Computed values

ScInN2 (C2/m)
functional: DFT-LDA
computed bandgap energy: 1.7 eV

SnZrSr2O6 (P4/mmm, no. 123)
functional: HSE06@PBE
computed bandgap energy: 4.0 eV

Nb2LiKO6 (R3m, no. 160), (0001) in-plane biaxial strain of -1.6%
functional: PW91
computed bandgap energy: 2.2 eV

Fe2RhCo (P4/mmm)
functional: DFT (PBEsol)
computed bandgap energy: 0.0 eV

SrNaIn2 (Fm-3m)
functional: r2SCAN meta-GGA
computed bandgap energy: 0.0 eV

Al2Ga2InN5 (R3m, no. 160), uniaxial strain ε = +1.5% along [1-100]
functional: DFT (PBEsol)
computed bandgap energy: 0.9 eV

BiFeSrBaO6 (F-43m, no. 216), (001) in-plane biaxial strain of +2.4%
functional: DFT-LDA
remark: not the ground state
computed bandgap energy: 0.0 eV

ordered NaCl0.5Br0.5 (R-3m, no. 166), (10-10) in-plane biaxial strain of +2%
functional: DFT (PBE)
computed bandgap energy: 4.0 eV

CoNi3SiV3 (Pm, no. 6)
functional: DFT (PBEsol)
computed bandgap energy: 0.0 eV

rock salt lead telluride (Fm-3m, no. 225), uniaxial strain ε = +1.2% along [001]
functional: PBE0
computed bandgap energy: 1.7 eV
lab value: unstrained PbTe (Fm-3m): band gap = 0.32 eV (298 K)

CuAu-ordered In0.5Ga0.5P (P-4m2, no. 115)
functional: HSE06@PBE
computed bandgap energy: 1.7 eV
lab value: In0.5Ga0.5P (phase not stated): band gap = 1.86 eV (lattice-matched to GaAs; varies with ordering)

Sc5InN6 (P2/m)
functional: HSEsol
computed bandgap energy: 1.5 eV